formula, space group, functional, result
rhombohedral Ba2La2ZnW2O12, No. 148, DFT (r2SCAN), Ba-site V_zz 5.00 ×10²¹ V/m²; EFG asymmetry parameter η at the Ba site 0.00; absolute value of the nuclear quadrupole coupling constant of barium 28.5 MHz; highest pure quadrupole resonance frequency of barium 14.3 MHz; La-site V_zz 0.73 ×10²¹ V/m²; EFG asymmetry parameter η at the La site 0.00
hexagonal ScMn3Ge2, No. 194, DFT (r2SCAN), Sc-site V_zz -1.19 ×10²¹ V/m²; EFG asymmetry parameter η at the Sc site 0.00; absolute value of the nuclear quadrupole coupling constant of scandium 6.34 MHz; highest pure quadrupole resonance frequency of scandium 1.36 MHz; Ge-site V_zz 6.77 ×10²¹ V/m²; EFG asymmetry parameter η at the Ge site 0.00
tetragonal TaRu2Pd, No. 123, DFT (r2SCAN), Ta-site V_zz -3.21 ×10²¹ V/m²; EFG asymmetry parameter η at the Ta site 0.00; absolute value of the nuclear quadrupole coupling constant of tantalum 246 MHz; highest pure quadrupole resonance frequency of tantalum 52.7 MHz; Ru-site V_zz -1.08 ×10²¹ V/m²; EFG asymmetry parameter η at the Ru site 0.73
rhombohedral Cs2U3OsO12, No. 166, DFT (r2SCAN), Cs-site V_zz 0.73 ×10²¹ V/m²; EFG asymmetry parameter η at the Cs site 0.07; absolute value of the nuclear quadrupole coupling constant of cesium 0.061 MHz; highest pure quadrupole resonance frequency of cesium 0.013 MHz
cubic Pd3TiSe4, No. 215, r2SCAN+rVV10, Ti-site V_zz 0.00 ×10²¹ V/m²; Se-site V_zz -22.1 ×10²¹ V/m²; EFG asymmetry parameter η at the Se site 0.00
Y2PtGeSi, C2/m, DFT (r2SCAN), Ge-site V_zz 9.60 ×10²¹ V/m²; EFG asymmetry parameter η at the Ge site 0.59; absolute value of the nuclear quadrupole coupling constant of germanium 45.5 MHz; highest pure quadrupole resonance frequency of germanium 7.36 MHz; Si-site V_zz 3.46 ×10²¹ V/m²; EFG asymmetry parameter η at the Si site 0.50
Cu2GeO3, Imm2, DFT (r2SCAN), Cu-site V_zz 9.36 ×10²¹ V/m²; EFG asymmetry parameter η at the Cu site 0.04; absolute value of the nuclear quadrupole coupling constant of copper 49.8 MHz; highest pure quadrupole resonance frequency of copper 24.9 MHz; Ge-site V_zz 5.15 ×10²¹ V/m²; EFG asymmetry parameter η at the Ge site 0.88
hexagonal Hf6NiGe2, No. 189, DFT (r2SCAN), Ni-site V_zz 9.00 ×10²¹ V/m²; EFG asymmetry parameter η at the Ni site 0.00; absolute value of the nuclear quadrupole coupling constant of nickel 35.3 MHz; highest pure quadrupole resonance frequency of nickel 17.6 MHz; Ge-site V_zz 4.38 ×10²¹ V/m²; EFG asymmetry parameter η at the Ge site 0.00
trigonal BiSiTe3, No. 162, r2SCAN+rVV10, Te-site V_zz 31.2 ×10²¹ V/m²; EFG asymmetry parameter η at the Te site 0.25
tetragonal SrMnAgP, No. 129, DFT (r2SCAN), Sr-site V_zz -4.62 ×10²¹ V/m²; EFG asymmetry parameter η at the Sr site 0.00; absolute value of the nuclear quadrupole coupling constant of strontium 34.1 MHz; highest pure quadrupole resonance frequency of strontium 5.68 MHz; Mn-site V_zz 1.80 ×10²¹ V/m²; EFG asymmetry parameter η at the Mn site 0.00
cubic GdCu4Au, No. 216, DFT (r2SCAN), Gd-site V_zz 0.00 ×10²¹ V/m²; Cu-site V_zz -3.96 ×10²¹ V/m²; EFG asymmetry parameter η at the Cu site 0.00; absolute value of the nuclear quadrupole coupling constant of copper 21.1 MHz; highest pure quadrupole resonance frequency of copper 10.5 MHz; Au-site V_zz 0.00 ×10²¹ V/m²
monoclinic MnPtPaO6, No. 15, DFT (r2SCAN), Mn-site V_zz -2.47 ×10²¹ V/m²; EFG asymmetry parameter η at the Mn site 0.60; absolute value of the nuclear quadrupole coupling constant of manganese 19.7 MHz; highest pure quadrupole resonance frequency of manganese 5.56 MHz
AgBiZnO4, Imma, DFT (r2SCAN), Zn-site V_zz 6.85 ×10²¹ V/m²; EFG asymmetry parameter η at the Zn site 0.37; absolute value of the nuclear quadrupole coupling constant of zinc 20.2 MHz; highest pure quadrupole resonance frequency of zinc 5.90 MHz
orthorhombic Y(HSeO3)(SeO3)·2H2O, No. 19, r2SCAN+rVV10, Y-site V_zz -2.37 ×10²¹ V/m²; EFG asymmetry parameter η at the Y site 0.43
hexagonal YPdP, No. 194, DFT (r2SCAN), P-site V_zz -2.79 ×10²¹ V/m²; EFG asymmetry parameter η at the P site 0.00
rhombohedral CdZnSe2, No. 160, r2SCAN+rVV10, Cd-site V_zz -0.92 ×10²¹ V/m²; EFG asymmetry parameter η at the Cd site 0.00; Zn-site V_zz -0.60 ×10²¹ V/m²; EFG asymmetry parameter η at the Zn site 0.00; absolute value of the nuclear quadrupole coupling constant of zinc 1.76 MHz; highest pure quadrupole resonance frequency of zinc 0.529 MHz